First-principles data

formula  symmetry  method  ΔHf [eV per atom]
LaCuTe2  R-3m  r²SCAN  -0.97
Sc3CuAl3Ge2  P-62m  r²SCAN  -0.68
RbLuBeF6  P21/m  HSE06  -3.72
Sc3Zr2Sb3  P63/mcm  r2SCAN+rVV10  -0.94